LAK on r2SCAN geometries run on amorphous 3:1:2 indium-gallium-zinc oxide, In atom (bonded to 5 O; 2.17 Å from the defect) at an O vacancy (charge +2; the missing O was bonded to 2 In and 1 Ga; nearest metals In at 2.2 Å, In at 2.5 Å, Ga at 3.0 Å, Ga at 3.1 Å and In at 3.3 Å) (remark: such values missed their lab check, which had only other elements; a learned potential made the glass; includes a lasting rearrangement of the glass) finished: quadrupole coupling constant C_Q of ¹¹⁵In = -334 MHz
LAK on r2SCAN geometries run on amorphous In-Ga-Zn oxide (In:Ga:Zn = 1:2:1), In atom (bonded to 5 O; 3.55 Å from the defect) at an O vacancy holding one H (charge -1; as H on metal; the missing O was bonded to 1 In, 2 Ga and 1 Zn; nearest metals Ga at 1.8 Å, In at 2.0 Å, In at 2.2 Å, Zn at 2.5 Å and In at 3.2 Å) (remark: such values missed their lab check, which had only other elements; a learned potential made the glass; the structure isn't a minimum in HSE06; metals trap two of the electrons, and in HSE06 such forms are almost never as stable as charge +1) finished: quadrupole coupling constant C_Q of ¹¹⁵In = 310 MHz
LAK on r2SCAN geometries run on amorphous 2:2:1 indium-gallium-zinc oxide, In atom (bonded to 5 O at 2.04 to 2.61 Å), defect-free, melt-quenched sample 4 (remark: such values missed their lab check, which had only other elements; a learned potential made the glass) finished: quadrupole coupling constant C_Q of ¹¹⁵In = -245 MHz
r²SCAN run on am-InGaZnO4, In atom (bonded to 5 O; to 6 O without the defect; 2.37 Å from the defect) at an O vacancy (charge 0; the missing O was bonded to 1 In and 3 Ga; nearest metals Ga at 1.8 Å, Ga at 2.3 Å, Ga at 2.3 Å, In at 2.4 Å and Ga at 3.6 Å) (remark: such values missed their lab check, which had only other elements; a learned potential made the glass; it may ionize in a larger cell; the sign means little, as η is near 1) finished: quadrupole coupling constant C_Q of ¹¹⁵In = 159 MHz, asymmetry parameter η of the electric field gradient tensor = 0.99
r²SCAN run on am-In2O3, In atom (bonded to 5 O; 3.46 Å from the defect) at an O vacancy holding two H (charge +2; as one H on metal and a hydroxyl; the missing O was bonded to 4 In; nearest metals In at 2.0 Å, In at 2.1 Å, In at 2.7 Å, In at 2.8 Å and In at 3.8 Å) (remark: such values missed their lab check, which had only other elements; a learned potential made the glass; the sign means little, as η is near 1) finished: quadrupole coupling constant C_Q of ¹¹⁵In = 186 MHz, asymmetry parameter η of the electric field gradient tensor = 0.96
r²SCAN run on amorphous In-Zn mixed oxide with a molar In-to-Zn ratio of 1:3, In atom (bonded to 4 O; to 5 O without the defect; 2.62 Å from the defect) at an O vacancy (charge +2; the missing O was bonded to 4 In; nearest metals In at 2.2 Å, In at 2.5 Å, In at 2.6 Å, In at 2.6 Å and Zn at 2.9 Å) (remark: such values missed their lab check, which had only other elements; a learned potential made the glass) finished: quadrupole coupling constant C_Q of ¹¹⁵In = 375 MHz, asymmetry parameter η of the electric field gradient tensor = 0.32
LAK on r2SCAN geometries run on amorphous 1:3:6 indium-gallium-zinc oxide, In atom (with a share of the trapped electrons; neighbours O at 2.18, 2.22, 2.28 and 2.28 Å; nearest metal Zn at 2.94 Å; 2.71 Å from the defect) at interstitial H (charge -1; as a hydroxyl; nearest metals Zn at 2.4 Å, Zn at 2.4 Å, Zn at 2.6 Å, Zn at 2.7 Å and In at 2.7 Å) (remark: such values missed their lab check, which had only other elements; a learned potential made the glass; it may ionize in a larger cell; metals trap two of the electrons, and in HSE06 such forms are almost never as stable as charge +1) finished: quadrupole coupling constant C_Q of ¹¹⁵In = -220 MHz, asymmetry parameter η of the electric field gradient tensor = 0.14
LAK on r2SCAN geometries run on amorphous 3:2:1 indium-gallium-zinc oxide, In atom (bonded to 5 O at 2.09 to 2.26 Å), defect-free, melt-quenched sample 2 (remark: such values missed their lab check, which had only other elements; a learned potential made the glass) finished: quadrupole coupling constant C_Q of ¹¹⁵In = -175 MHz
LAK on r2SCAN geometries run on amorphous In-Ga-Zn oxide (In:Ga:Zn = 1:1:2), In atom (bonded to 5 O at 2.09 to 2.21 Å), defect-free, quenched sample 6 (remark: such values missed their lab check, which had only other elements; a learned potential made the glass) finished: quadrupole coupling constant C_Q of ¹¹⁵In = 212 MHz
r²SCAN run on amorphous In-Ga mixed oxide with a molar In-to-Ga ratio of 3:1, In atom (bonded to 6 O at 2.09 to 2.39 Å) (the higher in coupling of 2 such), defect-free, melt-quenched sample 2 (remark: such values missed their lab check, which had only other elements; a learned potential made the glass) finished: quadrupole coupling constant C_Q of ¹¹⁵In = 166 MHz, asymmetry parameter η of the electric field gradient tensor = 0.18
LAK on r2SCAN geometries run on amorphous 4:2:3 indium-gallium-zinc oxide, In atom (bonded to 5 O; 3.98 Å from the defect) at an O vacancy (charge +2; the missing O was bonded to 2 In, 1 Ga and 1 Zn; nearest metals Zn at 2.0 Å, In at 2.2 Å, Ga at 2.3 Å, In at 2.6 Å and Zn at 3.1 Å) (remark: such values missed their lab check, which had only other elements; a learned potential made the glass) finished: quadrupole coupling constant C_Q of ¹¹⁵In = -347 MHz
HSE06 on r2SCAN geometries run on amorphous In-Ga-Zn oxide (In:Ga:Zn = 2:1:1), In atom (bonded to 5 O and 1 H; to 6 O without the defect; 2.36 Å from the defect) at an O vacancy holding two H (charge +2; as one H on metal and a hydroxyl; the missing O was bonded to 3 In and 1 Zn; nearest metals Zn at 1.8 Å, In at 2.1 Å, In at 2.4 Å, In at 2.4 Å and Ga at 3.8 Å) (remark: such values missed their lab check, which had only other elements; a learned potential made the glass) finished: quadrupole coupling constant C_Q of ¹¹⁵In = 323 MHz